LuNbN₂ in P6₃/mmc, hexagonal by r²SCAN -> pressure coefficient of the band gap dE_g/dP -11.0 meV/GPa, theoretical derivative of the band gap with respect to ln V 2.88 eV, theoretical direct band gap deformation potential ∂Eg,dir/∂ln V 1.25 eV, bulk modulus 261 GPa
CaLaBiTe in R3m, rhombohedral by r²SCAN+rVV10 -> pressure coefficient of the band gap dE_g/dP -64.7 meV/GPa, theoretical derivative of the band gap with respect to ln V 2.85 eV, theoretical direct band gap deformation potential ∂Eg,dir/∂ln V 2.04 eV, bulk modulus 44.1 GPa